Simulation summary

Crystal	Symmetry	Functional	Result
hexagonal CuNi₆Ta	P-6m2, #187	r2SCAN	intensity reflection coefficient at 450 nm 58 %; intensity reflection coefficient at 550 nm 57 %; intensity reflection coefficient at 633 nm 63 %; intensity reflection coefficient at 650 nm 63 %
orthorhombic CuIr₅Ti₆	Cmmm, #65	r2SCAN	volume 14.7 Å³/atom